First-principles data

HSE gives AsO6SbZn in P312 a calculated Eg^dir of 4.10 eV and a mass density of 6.10 g cm⁻³.
r2SCAN+D4 gives IScTe in F-43m a mass density of 4.87 g cm⁻³ and an energy relative to competing phases of 26 meV/atom.
r²SCAN predicts that F3RbSn in R3c has a mass density of 4.06 g cm⁻³, an energy relative to competing phases of 41 meV/atom and a cohesion energy of 3.99 eV atom⁻¹.
DD-RSH-CAM with spin-orbit coupling gives Hg5K2Se6 in P1 a calculated Eg^dir − Eg (DD-RSH-CAM) of 0.00 eV.
r2SCAN+rVV10 gives CdCs2Pb4 in C2 a volume of 47.3 Å3/atom.
r2SCAN+rVV10 predicts that Na6O4 in C2/m has a volume of 14.0 Å3/atom.
r2SCAN+rVV10 gives CdSb7As in P3m1 a width of the hyperbolic energy window of 0.00 eV, a C* (CIE L*C*h) of 3, a CIELAB lightness of 90, a CIE a* of -2, a b* value of -3 and a smallest principal plasma frequency ħω_p of 2.30 eV.
r²SCAN gives hexagonal O2SY2 a mass density of 4.89 g cm⁻³, an energy relative to competing phases of -105 meV/atom and a cohesion energy of 6.89 eV atom⁻¹. Measurements on it find a density of 4.9 g/cm³ (Tb-activated phosphor).
DD-r2SCANH with spin-orbit coupling predicts that LaO6PbSb in P312 has a DD-r2SCANH minimum direct gap minus fundamental gap of 0.09 eV.
Boltzmann equation in PET-MAD, on a structure that the potential relaxed and DFT didn't predicts that tetragonal O4PbW (temperature: 300) has an average lattice thermal conductivity at room temperature from the Boltzmann transport equation with a machine-learned potential of 1.34 W/mK, a lattice thermal conductivity along the most conductive direction at room temperature from the Boltzmann transport equation with a machine-learned potential of 1.38 W/mK, a min. principal κL (300 K, BTE, MLIP) of 1.26 W/mK, a max/min LTC anisotropy at room temperature (MLIP-BTE) of 1.10, a direction-averaged LTC in the isotopically pure limit at room temperature (MLP-based phonon BTE) of 1.34 W/mK and a mean relative phonon linewidth at room temperature (BTE, machine-learning potential) of 5.2 %.
r²SCAN predicts that GeO4Ti in Pmmm has a mass density of 5.16 g cm⁻³, an energy relative to competing phases of 21 meV/atom and a cohesion energy of 5.87 eV atom⁻¹.
r2SCAN with independent particles and G0W0's gap gives As8O11 in P-1 a high-frequency dielectric constant ε∞ in the independent-particle approximation of 3.58, an Abbe number Vd of 29.4, a spread of the absorption onset energy E_onset between polarisations of 0.10 eV and an abs. coeff. (230 nm) of 20.71 per μm.